Task: estimate the WC result for Rb3K3OTe2 (Fmm2) (remark: doubtful: it includes the strain energy of another functional's geometry).
Answer: enthalpy of mixing ΔH_mix from the Fm-3m end members Rb6OTe2 and K6OTe2 3.106 meV/atom